{"compound": "CaGa3Al(100)", "space_group": "I4mm", "system": "6.5 Å thick film", "method": "HSE06", "theoretical VBM–CBM gap [eV]": 0.00}
{"compound": "Ca2Ag2Al5Ga", "space_group": "Amm2", "method": "PET-MAD-S 1.6 (machine-learned potential)", "ΔH_f [eV/atom]": -0.34}
{"compound": "pyrite-type platinum dinitride", "system": "tungsten incorporated on the platinum sublattice, site fraction 1/8", "method": "PBEsol", "net spin magnetic moment per cell [μB]": 2, "largest atomic spin magnetic moment [μB]": 1.300}
{"compound": "KCuS", "space_group": "P63/mmc", "system": "neutral Cu interstitial, 24-atom cell", "method": "HSE06", "theoretical occupied-unoccupied gap [eV]": 0.771, "net spin magnetic moment per cell [μB]": 1, "largest atomic spin magnetic moment [μB]": 0.191}
{"compound": "Pb5Se2Te3(11-20)", "space_group": "R-3m", "system": "4.5 Å thick film", "method": "r2SCAN+rVV10", "surface energy γ [J/m²]": 0.34}
{"compound": "NbB2 (niobium diboride)", "space_group": "P-3m1", "system": "vanadium incorporated on the niobium sublattice, site fraction 1/18", "method": "r2SCAN", "lattice parameter along the a axis [Å]": 3.096, "length of lattice vector c [Å]": 3.312, "mean dopant–neighbour distance over the 12 closest atoms [Å]": 2.405, "volume change per atom [%]": -0.749}
{"compound": "Ca4BiTe2I", "space_group": "I4/mmm", "method": "LDA", "remark": "doubtful: it includes the strain energy of another functional's geometry", "ΔH_f [eV/atom]": -1.56}
{"compound": "MgAu2F8", "space_group": "C2/m", "system": "sheet, 1 ML", "method": "HSE06+D3", "average nearest-neighbor distance [Å]": 1.923, "separation of the outermost nuclei along the surface normal [Å]": 2.977, "lattice parameter along the a axis [Å]": 6.490, "unit cell dimension b [Å]": 8.967}
{"compound": "AlSiP", "space_group": "P3m1", "system": "indium incorporated on the aluminum sublattice (next to 3 P and 1 Si), site fraction 1/18", "method": "r2SCAN+D4", "theoretical largest gap near E_F [eV]": 1.299, "theoretical occupied-unoccupied gap [eV]": 1.299}
{"compound": "Sc4AgZn", "space_group": "P4/mmm", "system": "(110) surface, 4.6 Å film", "method": "r2SCAN", "theoretical VBM–CBM gap [eV]": 0.00}
{"compound": "L12 Ni3Ge", "space_group": "Pm-3m", "system": "beryllium incorporated on the germanium sublattice, site fraction 1/8", "method": "optPBE-vdW", "average DOS within approximately ±0.4 eV of the Fermi level [states/eV per atom]": 0.828, "spin polarisation of the electronic states near the Fermi level [%]": -2.22, "net spin magnetic moment per cell [μB]": 0.459, "largest atomic spin magnetic moment [μB]": 0.024}
{"compound": "EuAg5", "space_group": "P6/mmm", "system": "hafnium incorporated on the europium sublattice, site fraction 1/6", "method": "PBEsol", "average DOS within approximately ±0.4 eV of the Fermi level [states/eV per atom]": 1.327, "spin polarisation of the electronic states near the Fermi level [%]": 66.64, "net spin magnetic moment per cell [μB]": 36.24, "largest atomic spin magnetic moment [μB]": 6.873}
{"compound": "pyrite-type palladium diselenide", "system": "vanadium incorporated on the palladium sublattice, site fraction 1/8", "method": "PBEsol", "ΔE_sub [eV]": -0.93}
{"compound": "CaScAuSe3", "space_group": "P2_1/m", "system": "potassium incorporated on the calcium sublattice, site fraction 1/4", "method": "vdW-DF-cx", "remark": "doubtful: it includes the strain energy of another functional's geometry", "ΔE_sub [eV]": 2.28}
{"compound": "AuAg4(10-11)", "space_group": "R-3m", "system": "4.9 Å thick film", "method": "HSE12s", "average DOS within approximately ±0.2 eV of the Fermi level [states/eV per atom]": 0.253}
{"compound": "PdFe2CoNi", "space_group": "P4mm", "method": "PBEsol", "lattice parameter along the a axis [Å]": 2.745, "length of lattice vector c [Å]": 15.62, "mass density [g cm⁻³]": 9.472, "average nearest-neighbor distance [Å]": 2.453, "mean separation ⟨d⟩ between iron and its 8 closest neighbors [Å]": 2.446}